Calculated properties

## alpha-Bi(SeO3)Cl
DFT (r2SCAN) results
linear pressure coefficient of Eg: -84.0 meV/GPa
calculated change in band gap per unit volumetric strain: 1.76 eV
calculated direct-gap volume deformation potential aV: 1.51 eV
K: 20.9 GPa

## yttrium hafnium antimonide (Y3HfSb4) (P2/c, monoclinic)
r²SCAN+rVV10 results
Sb 5p-band center vs. EF (occupied states): -3.01 eV

## cesium rubidium tungsten chloride (CsRb2WCl8) (P-1, triclinic)
r²SCAN+U+rVV10 shifted to the HSE06 gap results
long-wavelength refractive index: 1.90
high-frequency relative permittivity: 3.60
refractive index at 589 nm: 1.99
Δn (long-wavelength limit): 0.062
optical anisotropy Δn (589 nm): 0.116
direct absorption edge (α = 1 μm⁻¹): 1.49 eV

## Ga2(TeO3)3·3H2O (R3c, rhombohedral)
DFT (r2SCAN) results
linear pressure coefficient of Eg: -36.3 meV/GPa
calculated change in band gap per unit volumetric strain: 1.81 eV
calculated direct-gap volume deformation potential aV: 1.74 eV
K: 49.9 GPa

## SrTaO2N (Cc, monoclinic)
DFT (r2SCAN) results
elastic modulus c46: 41.4 GPa

## Ti-Ta-Fe compound TiTaFe4 (F-43m, cubic)
DFT (r2SCAN) results
formation enthalpy: -0.14 eV/atom

## C10H12Cl2N2Si (C2/c, monoclinic)
r²SCAN+rVV10 results
conduction-band effective mass: 12.00 m₀

## sodium copper fluoride (NaCu2F8) (C2/m, monoclinic)
DFT (r2SCAN) results
Cu–F nearest-neighbor distance: 1.73 Å
Na–F nearest-neighbor distance: 2.26 Å

## SrMo(BO3)2 (R-3, rhombohedral)
r²SCAN+U results
n-type DOS effective mass: 1.8 m₀
Nc at room temperature: 5.8e+19 cm^-3
energy of the next same-spin conduction band above the lowest conduction band: 3.34 eV
energy separation to the opposite-spin conduction band minimum: 1.22 eV
hole eff. mass: 5.9 m₀
hole DOS mass mdh: 11 m₀

## Ag2IF·H2O (P21, monoclinic)
r²SCAN+rVV10 results
G-modulus: 10.1 GPa
Young modulus: 27.7 GPa
Poisson ratio (ν): 0.37
D_calc: 5.76 g/cc
K: 33.5 GPa
Ranganathan–Ostoja-Starzewski anisotropy index: 0.85

## Zr-Mo-Ni compound Zr4MoNi (F-43m, cubic)
DFT (r2SCAN) results
reflectance at a wavelength of 450 nm: 55 %
reflectance at a wavelength of 550 nm: 55 %
reflectance at a wavelength of 633 nm: 58 %
reflectance at a wavelength of 650 nm: 59 %

## copper fluoride (CuF2) (Pbca, orthorhombic)
DFT (r2SCAN) results
Cu–F nearest-neighbor distance: 1.90 Å